Computed values

| compound | space group | functional | remark | result |
|---|---|---|---|---|
| Heusler VNi<sub>2</sub>Al | - | GGA-PBEsol | doubtful: two programs disagree under PBEsol | index of refraction n for 589 nm light 4.687 |
| tetragonal Al1 Ru1 | P4/mmm | GGA-PBEsol | doubtful: two programs disagree under PBEsol | index of refraction n for 589 nm light 1.556; index of refraction n for 193 nm light 2.803 |
| hexagonal B1 C1 Cs1 | P6<sub>3</sub>/mmc | TM | doubtful | index of refraction n for 589 nm light 2.975; index of refraction n for 193 nm light 2.324 |
| orthorhombic As2 B5 N3 | Imm2 | r²SCAN | doubtful | index of refraction n for 589 nm light 2.768 |